DFT results

At the GGA-PBEsol level, In substituting for Sb in ScHfSb in P4/nmm (1 in 8) shows a density of states within about 0.4 eV of the Fermi energy of 0.787 states/eV per atom.
At the r2SCAN meta-GGA level, a neutral native Zn interstitial (Zn_i) in tetragonal ZnNiYSi2 in I-4m2, #119 (cell size N_atoms = 25) shows a density of states within about 0.4 eV of the Fermi energy of 0.217 states/eV per atom.